Calculated properties

HSE06 predicts that a Bi-on-Sb substitution (site 1 of 2) in In7P2As2Sb3 (I-4m2) (1 out of 6) has a substitutional energy of 0.5 eV.
HLE16 predicts that the (100) facet of magnesium cadmium zinc oxide (MgCdZn4O6) (C2/m) (slab thickness = 19.5 Å) has an electron affinity χ of 4.4 eV.
PBEsol predicts that the (100) facet of Li4OBr2 (I4/mmm) (slab thickness = 5.8 Å) has an electron affinity χ of 2.0 eV.
PBEsol gives the (100) facet of cesium silver selenide (CsAg3Se2) (C2/m) (slab thickness = 15.2 Å) an E_vac − E_VBM of 3.8 eV.
r2SCAN predicts that a Sb-on-Sn substitution (6-fold site) in a sheet of tin oxide (Sn2O3) (1 out of 12) has a total spin moment per cell of 1 μB and a largest atomic spin magnetic moment of 0.178 μB.
r2SCAN+rVV10 predicts that the (110) facet of Y-Co-Ni compound Y3Co2Ni (P4/mmm) (slab thickness = 7.0 Å) has a surface energy γ of 1.6 J/m2.
PBEsol predicts that Pb substituting for In (site 1 of 2) in Y3Sc3In2N8 (Pm) (1 in 4) has a substitutional energy of 2.0 eV.
PBEsol predicts that the (100) facet of rutile RuO2 (slab thickness = 6.7 Å) has a density of states N(E) averaged over approximately E_F ± 0.2 eV of 0.687 states/eV per atom.
SG4 predicts that ScTi7Ni4 (Imma) (middle pair) (remark: doubtful: it includes the strain energy of another functional's geometry) has an energy of the pair relative to the two isolated defects of 0.030 eV.
LDA gives the (001) facet of rock-salt YSe (Fm-3m) (slab thickness = 5.7 Å) a WF of 3.3 eV.
DD-r2SCANH predicts that magnesium zinc selenide (MgZnSe2) (Cm) has a calculated widest DOS gap near the Fermi level E_F of 3.415 eV and a calculated occupied-unoccupied gap of 3.415 eV.
LDA gives As substituting for S (6-fold site) in RbKAu2S2 (Amm2) (1 in 8) a total spin moment per cell of 0.997 μB and a largest atomic spin magnetic moment of 0.240 μB.
r2SCAN+SOC gives a Ge-on-Ga substitution in scandium gallium nitride (Sc3GaN4) (C2/m) (1 out of 4) a substitutional energy of 1.7 eV.
HSE06 predicts that the (11-20) surface of PdAuNiSn2 (P3m1) (8.7 Å film) has a density of states N(E) averaged over approximately E_F ± 0.2 eV of 0.337 states/eV per atom.
PBEsol predicts that a Cl-on-Se substitution in KBiSeTe (R3m) (1 out of 7) (remark: doubtful) has a substitutional energy of -0.5 eV.
HSE06 predicts that the Fe-Rh-Co compound FeRhCo2 (I-4m2) has a calculated electronic band gap of 0.0 eV.